Formula	Space group	System	Functional	Remark	Result	measured
hexagonal MnB2 (manganese diboride)	P6/mmm	-	r²SCAN	-	computed bandgap 0.00 eV	band gap 0 eV (a metal, no gap)
rhombohedral ordered ZnSe0.125Te0.875	R3m	-	MACE-MPA-0 (machine-learned potential)	without LO-TO splitting	top zone-centre optical mode 203 cm^-1	-
TaGe2	I4/mmm	-	PET-OMat-S (machine-learned potential)	-	formation enthalpy -0.17 eV atom⁻¹	-
BaSrLaBiO6	Cm	on the lattice of BaSrLaTaO6	GW (G0W0@r2SCAN)	-	E_onset (α = 10 μm⁻¹) 4.965 eV; optical reflectance for 589 nm light 11.08 %; refractive index n (λ = 589 nm) 1.998; extinction coefficient k at 589 nm 0.000; refractive index n (λ = 193 nm) 1.888; extinction coefficient k at 193 nm 0.193	-